We ran r²SCAN molecular dynamics on one impact of a neutral 15 eV Ar atom on Si0.5Ge0.5(100)-(2×1), with one Cl on each dimer atom (incident along the normal, on a line that passes 0.53 Å from Cl 2.0 Å above the top and 1.22 Å from Ge at the top, slab at 0 K, depths below the host's highest atom, negative above it) (remark: one trajectory, not a mean) and found that its kinetic energy of the projectile (at 60.1 fs) is 3.53 eV, its kinetic energy of the projectile (at 74.8 fs) is 3.43 eV, its kinetic energy of the projectile (at 92.8 fs) is 3.24 eV, its kinetic energy of the projectile (at 107.8 fs) is 3.42 eV, its kinetic energy of the projectile (at 137.8 fs) is 3.57 eV and its kinetic energy of the projectile (at 152.8 fs) is 3.58 eV.
When one impact of a neutral 5 eV H atom on (100)-oriented Si slab with a 2×1 reconstruction and every dimer atom singly terminated by H (straight down the normal, aimed 1.92 Å off the Si atom sitting 1.2 Å below the top and 0.14 Å off the Si atom sitting 2.5 Å below the top, slab at 0 K, depth measured downward from the host's highest atom, negative above) is calculated with r²SCAN molecular dynamics (remark: one trajectory, not a mean), the kinetic energy of the projectile (at 12.9 fs) is 0.34 eV, the kinetic energy of the projectile (at 13.2 fs) is 0.19 eV, the kinetic energy of the projectile (at 18 fs) is 4.84 eV, the kinetic energy of the projectile (at 24.4 fs) is 4.10 eV, the kinetic energy of the projectile (at 31.1 fs) is 4.15 eV and the kinetic energy of the projectile (at 35.6 fs) is 4.10 eV.
We ran r²SCAN molecular dynamics on one impact of a neutral 50 eV Ar atom on bare monoclinic HfO2(-111) (incident at 30° from the normal, on a line that passes 0.55 Å from Hf 1.2 Å below the top and 1.68 Å from O 0.6 Å below the top, slab at 0 K, depths below the host's highest atom, negative above it) (remark: one trajectory, not a mean) and found that its kinetic energy of the projectile (at 0.8 fs) is 50.03 eV, its kinetic energy of the projectile (at 5 fs) is 50.04 eV, its kinetic energy of the projectile (at 9.2 fs) is 49.94 eV, its kinetic energy of the projectile (at 13.4 fs) is 49.04 eV, its kinetic energy of the projectile (at 17.7 fs) is 41.44 eV and its kinetic energy of the projectile (at 22.9 fs) is 7.63 eV.
We ran r²SCAN molecular dynamics on one impact of a neutral 50 eV Ar atom on low-quartz SiO₂(0001) with 9.7 geminal silanols per square nanometre, in which 6.3 OH per square nanometre have been exchanged for F (incident along the normal, aimed at a point 0.1 Å from the highest Si atom, on a line that passes 1.10 Å from F 0.1 Å above the top and 1.50 Å from O 0.4 Å below the top, slab at 0 K, depths below the host's highest atom, negative above it) (remark: one trajectory, not a mean) and found that its kinetic energy of the projectile (at 0.8 fs) is 50.02 eV, its kinetic energy of the projectile (at 5 fs) is 49.87 eV, its kinetic energy of the projectile (at 9.2 fs) is 48.39 eV, its kinetic energy of the projectile (at 13.6 fs) is 40.58 eV, its kinetic energy of the projectile (at 18.6 fs) is 25.73 eV and its kinetic energy of the projectile (at 22.2 fs) is 12.58 eV.
We ran r²SCAN molecular dynamics on one impact of a neutral 15 eV Ar atom on restructured bare β-Si₃N₄(0001) surface (perpendicular incidence, impact site 0.1 Å from the centre of the largest hollow among the top atoms, path missing N (1.7 Å below the top) by 0.24 Å and Si (1.9 Å below the top) by 1.54 Å, slab temperature 0 K, depth origin at the host's highest atom, increasing downward) (remark: one trajectory, not a mean) and found that its kinetic energy of the projectile (at 84.5 fs) is 3.42 eV, its kinetic energy of the projectile (at 98.6 fs) is 3.97 eV, its kinetic energy of the projectile (at 112.6 fs) is 4.16 eV, its kinetic energy of the projectile (at 127.7 fs) is 4.24 eV and its kinetic energy of the projectile (at 141.7 fs) is 4.25 eV.